DFT results

According to LDA, wurtzite AlN containing 4.17 at.% lanthanum relative to total cations (unstressed, disorder represented by a single Al46La2N48 quasirandom cell) (remark: the same calculation in r2SCAN+rVV10 missed its lab check) has a thickness coupling coefficient kt² of 8.1 %.
At the r²SCAN+rVV10 level, wurtzite AlN with Li on 12.5% of the cation sites and Hf on 25% of the cation sites (stress-free, one quasi-random Al30Hf12Li6N48 cell) (remark: this method missed its lab check) shows a thickness coupling coefficient kt² of 31.6 %.
At the LDA level, wurtzite AlN with B on 4.17% of the cation sites ((0001) film at +1% biaxial strain, one quasi-random Al46B2N48 cell) (remark: the same calculation in r2SCAN+rVV10 missed its lab check) shows a thickness coupling coefficient kt² of 9.9 %.
At the LDA level, wurtzite Al0.83Sc0.17N with Gd on 2.08% of the cation sites (stress-free, one quasi-random Al39Sc8GdN48 cell) (remark: the same calculation in r2SCAN+rVV10 missed its lab check) shows a thickness coupling coefficient kt² of 14.3 %.